At the DFT-r2SCAN level, GdAcUO$_6$ (P2$_1$/m, No. 11) shows a bulk modulus K of 152 GPa.

At the r²SCAN+U level, Ag$_{11}$V$_{12}$O$_{36}$ (C2, No. 5) shows a bulk modulus K of 41 GPa.

According to DFT-r2SCAN, V$_2$GeAs$_3$ (C2/m, No. 12) has a bulk modulus K of 108 GPa.

According to DFT-r2SCAN, RhBO$_3$ (R$\bar{3}$c, No. 167) has a bulk modulus K of 231 GPa.

According to r²SCAN+U, Ca$_7$Mn$_8$Si$_{17}$O$_{48}$ (P1, No. 1) has a bulk modulus K of 99 GPa.

According to r²SCAN+rVV10, Cs$_2$AgBiSe$_3$ (P2$_1$3, No. 198) has a bulk modulus K of 17 GPa.

According to DFT (LDA), Nb$_3$WCrSiB$_2$ (Fmm2, No. 42) has a bulk modulus K of 274 GPa.

According to r²SCAN+rVV10, CsNb16Si4Te16 (P4/m) has a bulk modulus K of 27 GPa.

At the DFT-r2SCAN level, hafnium molybdate (P6$_3$/m, No. 176) shows a bulk modulus K of 14 GPa.

According to DFT-r2SCAN, V$_2$W$_{10}$N$_{13}$ (I4/mmm, No. 139) has a bulk modulus K of 338 GPa.

At the DFT-r2SCAN level, Mn$_2$TiO$_6$ (P4$_2$/mnm, No. 136) shows a bulk modulus K of 246 GPa.

At the DFT-r2SCAN level, CuRhVO$_6$ (P$\bar{4}$2$_1$m, No. 113) shows a bulk modulus K of 211 GPa.

According to DFT-r2SCAN, Hg$_2$Zr$_8$N$_7$ (P$\bar{3}$m1, No. 164) has a bulk modulus K of 194 GPa.

According to r²SCAN+rVV10, InAlTeO$_6$ (P$\bar{3}$1c, No. 163) has a bulk modulus K of 185 GPa.

According to DFT-r2SCAN, Ag3Ge5As4P2 (I-42m) has a bulk modulus K of 66 GPa.

According to DFT-r2SCAN, Nd2O2S (P-3m1) has a bulk modulus K of 115 GPa.